Computed values

Sc4AsSe3 [I4/mmm] by DFT-HSE06 => elastic constant C33 183.7 GPa, elastic constant C44 35.34 GPa, Poisson's ratio (Voigt–Reuss–Hill average) 0.264, longitudinal sound speed in the polycrystalline material 5.560 km/s, transverse acoustic velocity vT in polycrystalline form 3.148 km/s, Debye characteristic temperature from elastic data 382.7 K
TlKCl₂ [R3̄m] by DFT (LDA) => elastic constant C33 35.04 GPa, elastic constant C44 21.14 GPa, Poisson's ratio (Voigt–Reuss–Hill average) 0.333, longitudinal sound speed in the polycrystalline material 3.057 km/s, transverse acoustic velocity vT in polycrystalline form 1.532 km/s, Debye characteristic temperature from elastic data 166.1 K
K2CuAuC4 [P4/mmm] by DFT (LDA) => elastic constant C33 470.1 GPa, elastic constant C44 1.35 GPa, Poisson's ratio (Voigt–Reuss–Hill average) 0.314
Ga₂Ag₂ScSr [P3̄m1] by DFT-HSE06 => elastic constant C33 92.31 GPa, elastic constant C44 22.68 GPa, Poisson's ratio (Voigt–Reuss–Hill average) 0.243, longitudinal sound speed in the polycrystalline material 4.221 km/s, transverse acoustic velocity vT in polycrystalline form 2.460 km/s, Debye characteristic temperature from elastic data 287.8 K
Nb3MoC4 [R-3m] by DFT-r2SCAN => elastic constant C33 552.2 GPa, elastic constant C44 238.7 GPa, Poisson's ratio (Voigt–Reuss–Hill average) 0.233, longitudinal sound speed in the polycrystalline material 8.653 km/s, transverse acoustic velocity vT in polycrystalline form 5.103 km/s, Debye characteristic temperature from elastic data 756.5 K
Ac₂SH₄ [R3̄m] by DFT-HSE06 => elastic constant C33 121.2 GPa, elastic constant C44 30.80 GPa, Poisson's ratio (Voigt–Reuss–Hill average) 0.244, longitudinal sound speed in the polycrystalline material 4.200 km/s, transverse acoustic velocity vT in polycrystalline form 2.445 km/s, Debye characteristic temperature from elastic data 317.8 K
Pt₅LaAs [P4/mmm] by DFT-PBEsol => elastic constant C33 256.0 GPa, elastic constant C44 34.82 GPa, Poisson's ratio (Voigt–Reuss–Hill average) 0.395, longitudinal sound speed in the polycrystalline material 3.830 km/s, transverse acoustic velocity vT in polycrystalline form 1.599 km/s, Debye characteristic temperature from elastic data 207.3 K
Ni₂CuSn₃ [R3̄c], at the lattice parameters of Sn₃CuAg₂ by DFT-PBEsol => elastic constant C33 64.53 GPa, elastic constant C44 29.92 GPa, Poisson's ratio (Voigt–Reuss–Hill average) 0.190, longitudinal sound speed in the polycrystalline material 3.035 km/s, transverse acoustic velocity vT in polycrystalline form 1.878 km/s, Debye characteristic temperature from elastic data 223.0 K
ThNa₂As₂ [P3̄m1] by DFT-r2SCAN => elastic constant C33 62.16 GPa, elastic constant C44 28.69 GPa, Poisson's ratio (Voigt–Reuss–Hill average) 0.236, longitudinal sound speed in the polycrystalline material 4.006 km/s, transverse acoustic velocity vT in polycrystalline form 2.356 km/s, Debye characteristic temperature from elastic data 261.1 K
InZnTi [P6₃/mmc] by DFT-r2SCAN => elastic constant C33 184.5 GPa, elastic constant C44 71.20 GPa, Poisson's ratio (Voigt–Reuss–Hill average) 0.254, longitudinal sound speed in the polycrystalline material 5.101 km/s, transverse acoustic velocity vT in polycrystalline form 2.930 km/s, Debye characteristic temperature from elastic data 373.1 K
Co₂RhIrMo₄ [P4/mmm] by DFT-HSE06 => elastic constant C33 535.5 GPa, elastic constant C44 181.7 GPa, Poisson's ratio (Voigt–Reuss–Hill average) 0.282, longitudinal sound speed in the polycrystalline material 6.458 km/s, transverse acoustic velocity vT in polycrystalline form 3.560 km/s, Debye characteristic temperature from elastic data 496.3 K
LaKO₂ [P6₃/mmc], at 10 gigapascals by PBEsol+D3(BJ) => elastic constant C33 149.4 GPa, elastic constant C44 45.19 GPa, Poisson's ratio (Voigt–Reuss–Hill average) 0.319, longitudinal sound speed in the polycrystalline material 5.933 km/s, transverse acoustic velocity vT in polycrystalline form 3.059 km/s, Debye characteristic temperature from elastic data 405.7 K
lithium hexafluorohafnate [P3̄1m] by WC => elastic constant C33 117.1 GPa, elastic constant C44 49.93 GPa, Poisson's ratio (Voigt–Reuss–Hill average) 0.235, longitudinal sound speed in the polycrystalline material 4.751 km/s, transverse acoustic velocity vT in polycrystalline form 2.797 km/s, Debye characteristic temperature from elastic data 414.4 K
Pt₆WCr [P6̄m2] by DFT-r2SCAN => elastic constant C33 392.5 GPa, elastic constant C44 62.15 GPa, highest spin magnetic moment among all atomic sites 3.372 μB, Poisson's ratio (Voigt–Reuss–Hill average) 0.351, longitudinal sound speed in the polycrystalline material 4.468 km/s, transverse acoustic velocity vT in polycrystalline form 2.140 km/s
FeTiAs [P6̄2m] by DFT-PBEsol => elastic constant C33 326.0 GPa, elastic constant C44 110.7 GPa, Poisson's ratio (Voigt–Reuss–Hill average) 0.282, longitudinal sound speed in the polycrystalline material 6.755 km/s, transverse acoustic velocity vT in polycrystalline form 3.719 km/s, Debye characteristic temperature from elastic data 523.9 K
NbRu5PtAl5 [I-4m2] by DFT-r2SCAN => elastic constant C33 394.5 GPa, elastic constant C44 120.2 GPa, Poisson's ratio (Voigt–Reuss–Hill average) 0.269, longitudinal sound speed in the polycrystalline material 6.509 km/s, transverse acoustic velocity vT in polycrystalline form 3.660 km/s, Debye characteristic temperature from elastic data 505.6 K
cesium hexachlorocerate(IV) [P3̄m1] by DFT-HSE06 => elastic constant C33 16.84 GPa, elastic constant C44 3.13 GPa, Poisson's ratio (Voigt–Reuss–Hill average) 0.316, longitudinal sound speed in the polycrystalline material 2.332 km/s, transverse acoustic velocity vT in polycrystalline form 1.210 km/s, Debye characteristic temperature from elastic data 124.0 K
PtHf₃S₇Se [P3m1] by rev-vdW-DF2 => elastic constant C33 38.19 GPa, elastic constant C44 13.79 GPa, Poisson's ratio (Voigt–Reuss–Hill average) 0.215
CuCoBa₂N [P4/mmm] by DFT-PBEsol => elastic constant C33 258.4 GPa, elastic constant C44 18.24 GPa, Poisson's ratio (Voigt–Reuss–Hill average) 0.289, longitudinal sound speed in the polycrystalline material 4.133 km/s, transverse acoustic velocity vT in polycrystalline form 2.251 km/s, Debye characteristic temperature from elastic data 266.9 K
IrMgCsCl₆ [P312] by DFT-PBEsol => elastic constant C33 26.95 GPa, elastic constant C44 6.73 GPa, median energy of optical transitions 8.663 eV, Poisson's ratio (Voigt–Reuss–Hill average) 0.311, longitudinal sound speed in the polycrystalline material 2.980 km/s, transverse acoustic velocity vT in polycrystalline form 1.560 km/s
TaCu2Al [P4/mmm] by DFT-HSE06 => elastic constant C33 182.6 GPa, elastic constant C44 122.4 GPa, Poisson's ratio (Voigt–Reuss–Hill average) 0.284, longitudinal sound speed in the polycrystalline material 5.090 km/s, transverse acoustic velocity vT in polycrystalline form 2.794 km/s, Debye characteristic temperature from elastic data 384.8 K
TaPt6Ga [P4/mmm] by DFT-r2SCAN => elastic constant C33 346.9 GPa, elastic constant C44 105.3 GPa, Poisson's ratio (Voigt–Reuss–Hill average) 0.335, longitudinal sound speed in the polycrystalline material 4.450 km/s, transverse acoustic velocity vT in polycrystalline form 2.217 km/s, Debye characteristic temperature from elastic data 297.9 K
Ti₃Y₅N₈ [R3̄m] by DFT-PBEsol => elastic constant C33 411.5 GPa, elastic constant C44 159.2 GPa, Poisson's ratio (Voigt–Reuss–Hill average) 0.211, longitudinal sound speed in the polycrystalline material 8.248 km/s, transverse acoustic velocity vT in polycrystalline form 4.994 km/s, Debye characteristic temperature from elastic data 714.7 K
ScInN₂ [P3̄m1] by DFT-r2SCAN => elastic constant C33 243.9 GPa, elastic constant C44 106.9 GPa, Poisson's ratio (Voigt–Reuss–Hill average) 0.321, longitudinal sound speed in the polycrystalline material 6.662 km/s, transverse acoustic velocity vT in polycrystalline form 3.421 km/s, Debye characteristic temperature from elastic data 472.6 K